First-principles data

formula  system  method  remark  leaving-group distance d(Hf–N_lg) at the attacked Hf [Å]  Hf···O separation of the attacked centre and the guest molecule's O [Å]  r(O_mol···H_transferred) [Å]  interatomic distance between the departing N and the migrating H [Å]
vitreous Hf2Si2O5N2  reaction Hf-N + H2O → Hf-OH + H-N of one molecule with one Hf-N bond, at one 2.08 Å bond picked for a low transition state and for a low product, with the attacked Hf bonded to 3 N and 2 O, and the leaving N to 1 Si and 2 Hf at angles of 97° and 117° to the bond, in the product  r2SCAN+rVV10  a learned potential made the glass; other bonds change too; the attacked bond doesn't fully break  2.26  2.22  4.05  1.04